isolated slab with 6 metal-atom layers built from bulk ferroelectric Pca21 HfO2 in the (001) orientation, polar axis c, 1×2 cell, with 2 × (OH⁻ added on the positive face and H⁺ added on the negative face), doped with 1 Al for Hf and 1 F for O per 52 Å² cell, dopants in the middle layers
functional: r2SCAN+rVV10
remark: not checked against measurements
solution energy (taking up corundum and HF and giving off monoclinic HfO2 and H2O): 0.005 eV per Al